TaO2(100)/cubic GaN(110) interface by r2SCAN+rVV10 => minimum interfacial distance 1.88 Å, interface dipole potential 1.04 eV
Pm-3m ScPd3(110) on P63/mmc CaIn2P2(10-10) by r2SCAN+rVV10 => minimum interfacial distance 2.34 Å, interface dipole potential 0.77 eV